Relaxed structures from a DFT study of a free-standing (110) film of 5 cation layers cut from rock salt (Fm-3m) GaN; bare

They can include metastable forms, forms that only their symmetry keeps from distorting, and reference structures, such as a clean host or a free molecule. Many lattices were held, and may come from another functional. Learned potentials proposed many of the starting structures, and made any amorphous part.

A film (5 Ga and 5 N atoms), relaxed in r2SCAN+rVV10:
10
Lattice="2.9824 0 0 0 4.2178 0 0 0 20.8" pbc="T T F"
N 0.146 3.351 6.976
Ga 1.638 2.334 7.219
Ga 0.147 0.03 8.702
N 1.638 1.176 8.736
Ga 1.638 2.149 10.4
N 0.147 3.303 10.4
Ga 0.147 0.031 12.099
N 1.638 1.176 12.064
Ga 1.638 2.334 13.582
N 0.147 3.351 13.824
